Simulation summary

We ran RPBE on a single Ru adatom on the Mo_0.75Pd_0.25 top layer of Mo(110) (remark: the same calculation in r2SCAN+rVV10 missed its lab check on metal adatoms; the added element's arrangement is assumed) and found that its adsorption energy from the free atom (negative if bound) is -5.615 eV.
When one Mo adatom on the Cu(111) surface biaxially compressed by 3% is calculated with r²SCAN+rVV10 (remark: this method missed its lab check on metal adatoms), the adsorption energy from the free atom (negative if bound) is -2.571 eV.
We ran RPBE on O/W(110) (single adatom) (remark: not checked against measurements) and found that its adsorption energy from the free atom (negative if bound) is -6.758 eV.
We ran DFT (PBEsol) on a single Ru adatom on monolayer h-BN (remark: the same calculation in r2SCAN+rVV10 missed its lab check on metal adatoms) and found that its adsorption energy from the free atom (negative if bound) is -1.618 eV.
We ran RPBE on a single Co adatom on Ru(0001), with a full layer of H in fcc hollows (remark: the same calculation in r2SCAN+rVV10 missed its lab check on metal adatoms) and found that its adsorption energy from the free atom (negative if bound) is -2.523 eV.
When a single Cu adatom on bare tetragonal W2N(001), of the β-Mo2N type is calculated with r²SCAN+rVV10 (remark: this method missed its lab check on metal adatoms; the program warned about an electronic state; the slab's magnetism may be an artefact; the surface is metastable, as it has a lower form), the adsorption energy from the free atom (negative if bound) is -3.898 eV.
We ran RPBE on Ru/Rh(111) (single Ru adatom, 0.25 ML Cl) (remark: the same calculation in r2SCAN+rVV10 missed its lab check on metal adatoms; the adatom is metastable, as it's lower once it enters or rearranges the surface; functionals disagree on its spin; the added element's arrangement is assumed) and found that its adsorption energy from the free atom (negative if bound) is -4.428 eV.
We ran RPBE on a single Cu adatom on two layers of pseudomorphic Cu on Ir(111) (remark: the same calculation in r2SCAN+rVV10 missed its lab check on metal adatoms; the added element's arrangement is assumed) and found that its adsorption energy from the free atom (negative if bound) is -2.326 eV.